formula & space group & case & theory & defect formation energy [eV] \\
\hline
CsTl₃Se₂ & C2/m, No. 12 & neutral point defect V_Se, selenium chemical potential at its upper limit & r²SCAN & 2.3 \\